Formula	Symmetry	Case	Method	Remark	Result
Ga2InAu2	P63/mmc	averaged over orientations, single crystal with fully diffuse surfaces	PBEsol + a Boltzmann size-effect model	not checked against measurements; its bulk resistivity comes from a calculation that missed its lab check	thin-film resistivity at 295 K and 5 nm thickness 27.0 μΩ·cm; thin-film resistivity at 295 K and 10 nm thickness 20.6 μΩ·cm; thin-film resistivity at 295 K and 20 nm thickness 17.2 μΩ·cm; thin-film resistivity at 295 K and 50 nm thickness 15.2 μΩ·cm
TiCl3* dissociation into TiCl2* and Cl* on the Si-terminated C49-TiSi2(021) surface (a < c < b)	-	-	harmonic transition-state theory on RPBE//rev-vdW-DF2	the surface itself rearranges	log10 of the forward rate constant in s⁻¹ at 200 °C 12.0; log10 of the forward rate constant in s⁻¹ at 300 °C 12.2; log10 of the forward rate constant in s⁻¹ at 400 °C 12.3; log10 of the backward rate constant in site⁻¹ s⁻¹ at 300 °C and unit coverages 8.3
low-density a-InGaZnO4 model with ρ = 5.53 g·cm⁻³	-	O atom (bonded to 2 In and 1 Ga at 1.84 to 2.16 Å), defect-free, quenched sample 4	r2SCAN with semicore states	such values missed their lab check; a learned potential made the glass	¹⁷O quadrupole coupling C_Q (eQV_zz/h) 4.60 MHz
B2 InLa	-	r2SCAN structure	DFT-HSE06	the lattice has imaginary phonons at 295 K in one or more functionals	Sharvin conductance per unit area through the (001) plane 0.209 ×10¹⁵ S/m²; Sharvin conductance per unit area through the (110) plane 0.213 ×10¹⁵ S/m²; Sharvin conductance per unit area through the (111) plane 0.211 ×10¹⁵ S/m²
amorphous indium zinc oxide (2:1 In:Zn) with one O replaced by N	-	at an O site originally bonded to Zn at 1.90 Å, In at 2.05 Å, In at 2.08 Å	DD-PBE0	a learned potential made the glass; not checked against measurements, and a related check on crystals missed; one site in one model; includes a lasting rearrangement of the glass	(+/-) defect level below the bottom of the conduction band 0.66 eV; (+/-) defect level above the top of the valence band 1.93 eV
Co(cyclo[CCHCHCHCH])Cp adsorbed on Co/Si-terminated CoSi(100)	-	-	rev-vdW-DF2	-	net QTAIM charge on the adsorbate -1.09 e; work function change upon adsorption at one adsorbate per 1.56 nm² -0.78 eV; maximum harmonic vibrational wavenumber of the adsorbate 3152 cm⁻¹
densified a-SiO2	-	one He atom, at one cell's lowest site, centred 3.02 Å from the nearest atom of the undisturbed glass, closest contact He to O 3.03 Å, at rest	r2SCAN+rVV10	the glass is a bond-switching model	highest harmonic eigenfrequency of the guest with the glass immobilised 110 cm⁻¹; 2nd highest harmonic eigenfrequency of the guest with the glass immobilised 70 cm⁻¹; 3rd highest harmonic vibrational wavenumber of the guest in the rigid glass 60 cm⁻¹
non-crystalline Si3N4 with 4.3 surface NH2 and 4.3 surface NH per square nanometer	-	reaction N-H* + Ru(tmm)(CO)3 → N-Ru(CO)3(tmm·H)* (Ru(tmm)(CO)3 = tricarbonyl(trimethylenemethane)ruthenium) at a full inhibitor layer of dichlorodimethylsilane (bound by SiMe2Cl2 + H* → SiC2H6Cl* + HCl; 2.6 per nm²), less one molecule per cell,, 1.16 nm² cell	HSE06-D3(BJ)//r2SCAN+rVV10	not checked against measurements; its edge-sharing tetrahedra may be unusually reactive; one patch of a glass that a learned potential made; the slab has a lower form	ΔE, separated reactants → adsorbed products 0.03 eV
dissociation of adsorbed SiH3OC(CH3)(CHC(CH3)(O)) into acac* and SiH3* on Co(0001)	-	acac: acetylacetonate	rev-vdW-DF2	this method missed its lab check; the path may rise further; it probably has a faster way to split; only an estimate, as no saddle converged; further bonds break past the saddle	transition-state energy referenced to the vapor-phase reactant -0.80 eV
Al–O bond cleavage in Al(OH)F(H2O)-OAl(OH)2(H2O) (a cluster model of Al2O3) by OH⁻ in aqueous solution	-	3 further explicit waters, etchant at 1 mol/L, hydrolysis	r2SCAN-D4/SMD//B3LYP-D4	this method missed its lab check; includes the metal's uptake of water; the metal may hold too few waters; forms with a further bridge, which can be much lower, were left out	ΔG(separated reactants → reactant complex) at 25 °C -69.9 kJ/mol; Gibbs free energy of activation for Al–O bond cleavage at 25 °C relative to the separated reactants -40.7 kJ/mol; Gibbs free energy change from the separated reactants to the product complex at 25 °C -58.8 kJ/mol
amorphous In-Zn-O with In:Zn = 1:2	-	In atom (with a share of the trapped electrons; neighbours O at 2.10, 2.15, 2.25 and 2.30 Å; nearest metal In at 2.84 Å; 1.83 Å from the defect) at an O vacancy (charge 0; the missing O was bonded to 4 In; nearest metals In at 1.7 Å, In at 1.8 Å, In at 2.5 Å, Zn at 2.9 Å and In at 2.9 Å)	DFT-r2SCAN	not checked against measurements; a learned potential made the glass; includes a lasting rearrangement of the glass; with the core hole its sign may differ	ΔE_B(In 1s, initial state) with respect to the pristine-film In average 0.78 eV; initial-state ΔBE(In 1s) vs. the same atom without the defect 0.35 eV
an isolated pair of neutral Al and Zn atoms	-	lowest electronic state found, the interaction energy over the bare nuclei's repulsion	scalar-relativistic r2SCAN	not checked against measurements	interatomic screening function at 1.8 Å separation 0.000777; interatomic screening function at 2 Å separation 0.000245; interatomic screening function at 2.2 Å separation -4.57e-05; interatomic screening function at 2.4 Å separation -0.000185